## uncovered (111) face of copper, F atom (bonded to Mo; F-Mo 1.86 Å) of intact adsorbed MoF6, surface concentration Γ = 1.14 nm⁻²
r2SCAN on r2SCAN+rVV10 geometries results
remark: a charge-transfer final state, so the main line may lie higher
Bader charge of F (with the core hole, counting its charge): 0.03 e
adsorbate's gain of Bader electrons with the core hole (which overstates the charge transfer): 0.88

## adsorbed NH3 on 4H-SiC(0001):H with every surface Si site bearing one H, molecularly adsorbed at 1.02 per nm²
CCSD(T)-corrected RPA+rSE//r2SCAN+rVV10 results
remark: not checked against measurements
adsorption energy (negative if bound): -0.09 eV

## bare monoclinic HfO2(-111)
r2SCAN+rVV10 results
remark: a thin slab's edges, which may be those of its other face
valence band maximum relative to the vacuum level: -6.84 eV
conduction band minimum relative to the vacuum level: -2.36 eV

## boron ingress at the (111) face of platinum, 2.1 × 10¹⁴ B atoms/cm², migration from the most favorable site no deeper than 2.15 Å to the most favorable one 2.15–4.3 Å deep
BEEF-vdW + harmonic transition-state theory on rescaled rev-vdW-DF2 geometries and vibrations results
remark: not checked against measurements
log10 of the rate constant in s⁻¹ (200 °C): -7.1
log10 of the rate constant in s⁻¹ (300 °C): -3.6
log10 of the rate constant in s⁻¹ (400 °C): -1.1

## amorphous In-Ga-Zn oxide (In:Ga:Zn = 2:1:1), In atom (bonded to 5 O; 3.27 Å from the defect) at interstitial H (charge +1; as a hydroxyl; nearest metals Zn at 2.5 Å, In at 2.6 Å, In at 2.7 Å, In at 2.9 Å and In at 3.2 Å)
LAK on r2SCAN geometries results
remark: such values missed their lab check, which had only other elements; a learned potential made the glass; the sign means little, as η is near 1
quadrupole coupling C_Q of ¹¹⁵In: 179 MHz

## bare TiN(100) slab, reaction Ru(chd)(CO)3 → Ru(chd)(CO)2* + CO* (Ru(chd)(CO)3 = tricarbonyl(1,3-cyclohexadiene)ruthenium) at a full inhibitor layer of acetic acid (bound by AcOH → C2H3O2* + ½ H2; 5.6 per nm²), less one molecule per cell,, supercell area of 1.78 nm²
rev-vdW-DF2//r2SCAN+rVV10 results
remark: not checked against measurements; its electronic state is in doubt
reaction energy (from the separated reactants to the adsorbed products): -0.04 eV

## AsBaCu (P63/mmc), r2SCAN-optimized geometry
LAK results
remark: without dispersion, so weakly bound layers or chains may lie too far apart; its Fermi surface is small, so slight doping could change this greatly; it has a gap, or nearly one, in some functional, so may be no metal
mean Fermi velocity: 3.04 ×10⁵ m/s

## indium gallium zinc oxide (R3m), vacancy on O's site, ordered configuration, O site (1 Zn, 3 In neighbors), charge state q = 0, isotropic average
HSE06 (partly with r2SCAN force constants) + T-matrix and Boltzmann transport results
remark: the same calculation in r2SCAN missed its lab check; the real, disordered material conducts heat much less well; a lower structure may have been missed; this charge state may not be the stable one
lattice thermal conductivity at 300 K (1e17 defects/cm³): 25.4 W/(m K)
lattice thermal conductivity at 300 K (1e18 defects/cm³): 25.1 W/(m K)
lattice thermal conductivity at 300 K (1e19 defects/cm³): 23.4 W/(m K)
lattice thermal conductivity at 300 K (1e20 defects/cm³): 17.7 W/(m K)
lattice thermal conductivity at 300 K (1e21 defects/cm³): 9.33 W/(m K)

## wurtzite zinc oxide (P63mc), Ni(Zn) defect, charge +1, spin 3/2, about C3v symmetry, nucleus: Zn with 4 O at 1.95 to 2.04 Å, 3.22 Å from the atom with the most spin, mean of 3 alike
HSE06 results
remark: the isotropic part lacks core polarization
principal ⁶⁷Zn hyperfine value (smallest in size): -0.46 MHz
principal ⁶⁷Zn hyperfine value (middle in size): -0.94 MHz
principal ⁶⁷Zn hyperfine value (largest in size): -1.17 MHz

## surface reaction RuF5(ads) + BH2(ads) → RuF4(ads) + BH2F(ads) on Ru(0001)
RPBE//rev-vdW-DF2 results
remark: this method puts whole depositions too far uphill; a bond is so stretched that an adsorbate may be little more than its pieces
reaction energy (each species adsorbed separately): -1.34 eV

## antiperovskite AlCSc3 (Pm-3m), r2SCAN-optimized geometry
r2SCAN + Boltzmann transport with a constant relaxation time results
remark: this method missed its lab check on Hall coefficients for a constant mean free path; its Fermi surface is small, so slight doping could change this greatly
ordinary weak-field Hall coefficient at 295 K (negative if electron-like): -160 ×10⁻¹⁰ m³/C

## gas-phase dissociative electron attachment e⁻ + SnMeF2 → SnF2 + CH3⁻
CCSD(T)//ωB97X-D3(BJ) results
remark: not checked against measurements
thermochemical threshold energy at 0 K: 0.66 eV